At the r2SCAN meta-GGA level, neutral antisite Ni on the Pd sublattice (next to 2 Co, 4 Fe, 4 Ni and 2 Pd) in monoclinic Ni₆Pd₂CoFe₃ (Pm, #6) (24-atom supercell) shows a density of states within about 0.4 eV of the Fermi energy of 0.565 states/eV per atom, a degree of spin polarisation around E_F of -49.99 %, a net μ_spin per cell of 32.99 μ_B and a largest single-site spin moment (m_max) of 3.298 μ_B.
At the HSE06 hybrid DFT level, trigonal Yb₆O₆Se₂S (P3̄1m, #162) shows a volumetric mass density of 9.271 g cm⁻³, a nearest-neighbor distance averaged over all atoms of 2.342 Å, a unit cell dimension a of 6.442 Å, a c-axis lattice parameter of 6.601 Å, a Se–neighbour distance averaged over the 6 closest atoms of 2.883 Å and a S–neighbour distance averaged over the 6 closest atoms of 2.865 Å.
According to r2SCAN meta-GGA, rock-salt BaO has a polycrystalline longitudinal sound velocity of 4.584 km/s, a transverse wave speed c_T in a polycrystalline solid of 2.497 km/s and a θ_D from the mean sound velocity of 299.1 K. In experiments on it, the longitudinal speed of sound is 4.523 km/s (rock salt, 298 K, adiabatic, Hill average of single-crystal constants, ultrasonic pulse), the transverse speed of sound is 2.476 km/s (rock salt, 296 K, adiabatic, Hill average of single-crystal constants, ultrasonic pulse) and the Debye temperature is 291 K (NaCl type, from elastic constants).
According to r²SCAN+rVV10, triclinic Ga₂Y₂I₅Cl₃ (P1, #1) has an E_form of -1.64 eV atom⁻¹.
At the DFT (PBEsol) level, Bi replacing Mo (site 3 of 3) in a sheet of Mo₃W₂S₂Se₈ (substituted fraction x = 1/6) shows a unit cell dimension a of 3.278 Å, a cell parameter along the b axis of 29.02 Å, a separation of the outermost nuclei along the surface normal of 3.609 Å, an average of the 6 shortest interatomic distances from the doping site of 2.815 Å and a per-atom area change ΔA/A_0 of 4.562 %.
At the r²SCAN+SOC level, an orthorhombic Al₃Au₂IrZrHf₂(0 1 0) slab (Amm2, #38) (17.5 Å thick) shows a density of states within about 0.2 eV of the Fermi energy of 0.487 states/eV per atom.
According to PET-OMat-S (machine-learned potential), Fe5Co3PtNi (P4mm) has a bulk modulus B of 177 GPa.
At the DFT (PBEsol) level, hexagonal Sn₃Ni₂ (P6₃/mmc, #194) shows a bulk modulus B of 109 GPa.
At the r2SCAN meta-GGA level, an orthorhombic PdCs₂Te₂(0 1 0) slab (Immm, #71) (8.2 Å thick) shows an ionization potential (IP) of 3.92 eV.
According to HSE06 hybrid DFT, an orthorhombic Co₂LaAsN(1 0 0) slab (Cmcm, #63) (7.5 Å thick) has a magnetic moment per atom of 0.80 μB per atom.
At the HISS level, an atomically thin sheet of monoclinic W₂Ta₂S₇Se (Cm, #8) (1 layer thick) shows a calculated lowest direct bandgap of 0.688 eV.
At the MACE-MPA-0 (machine-learned potential) level, Cu replacing Au (next to 6 Al) in orthorhombic Al₅Au₅Sr₂ (Pmmm, #47) (substituted fraction x = 1/10) shows an energy of substitution of 0.72 eV.
At the HSE06 hybrid DFT level, orthorhombic MgCa₄Te₄S (Immm, #71) (remark: doubtful: it includes the strain energy of another functional's geometry) shows a Ca₄MgS₅–Ca₄MgTe₅ mixing energy (Immm endmembers as reference) of 32.51 meV per atom.
According to r2SCAN meta-GGA, a monoclinic GaIn₅Sb₆(1 0 0) slab (C2, #5) (6.8 Å thick) has a nearest-neighbor distance averaged over all atoms of 2.773 Å, a slab thickness d between the centres of the outermost atoms of 5.194 Å and a shortest interatomic contact of 2.693 Å.
At the HSE06 hybrid DFT level, a monoclinic BiSn₂Ag(1 0 0) slab (P2₁/m, #11) (7.9 Å thick) shows a density of states within about 0.2 eV of the Fermi energy of 0.294 states/eV per atom.
According to EAM (force field), a monoclinic AlPd₈Fe₂(1 0 0) slab (C2/m, #12) (6.6 Å thick) has a γ_surf of 1.85 J/m^2.
At the r²SCAN+SOC level, BaInO3 (Pm-3m) shows a density of states within about 0.4 eV of the Fermi energy of 0.882 states/eV per atom.
According to r2SCAN meta-GGA, a tetragonal YCaSe₂F(1 0 0) slab (P4/nmm, #129) (4.0 Å thick) has an ionization potential (IP) of 5.47 eV.
According to r²SCAN-L, a neutral Ti-on-Cr antisite in Ti2Cr2C3N (R-3m) (32-atom cell) has a density of states within about 0.4 eV of the Fermi energy of 0.510 states/eV per atom.
According to HSE06 hybrid DFT, a neutral P-on-N antisite in In4NP2As (Amm2) (32-atom cell) has a calculated E_gap (HOMO-LUMO) of 0.043 eV.
At the PET-OMat-S (machine-learned potential) level, orthorhombic Sn₂Cu₃Pd₂Co (Pmmm, #47) shows a volume per atom of 14.8 A^3/atom.
According to LAK, Pt7Cu5 (P4mm) has a density of states within about 0.4 eV of the Fermi energy of 0.921 states/eV per atom.
According to TASK, neutral antisite S on the Bi sublattice in tetragonal Bi₄Y₅S (I4/m, #87) (30-atom supercell) has a density of states within about 0.4 eV of the Fermi energy of 0.275 states/eV per atom.
At the HSE06 hybrid DFT level, a trigonal Ta₂SrO₆(112̄0) slab (P3̄1m, #162) (10.6 Å thick) shows a nearest-neighbor distance averaged over all atoms of 1.971 Å, a slab thickness d between the centres of the outermost atoms of 9.721 Å and a shortest interatomic contact of 1.774 Å.